rev-vdW-DF2 gives an ordered monolayer of the phosphonic acid C6H7O3P (R-PO(OH)2 → RPO3* + H2, R = phenyl) on unmodified silver (111) (4.63 molecules per nm², 2 per cell) (remark: this kind of calculation missed its lab check) a molecular layer thickness, taken as the vertical distance from the uncoated surface's top atom to the layer's top atom, H not counted of 6.9 Å.